H-Si(110) surface with each top Si atom singly terminated, etch step (*Si)(*SiH)2SiF + HF(g) + HF(g) → (*Si)(*SiH)SiF2 + *SiH2 + HF(g) (HF breaking the Si-Si chain bond, with a second HF as the proton's relay), cell area 1.25 nm²; r²SCAN+rVV10; ν_imag(TS) (lower bound) 1220 1/cm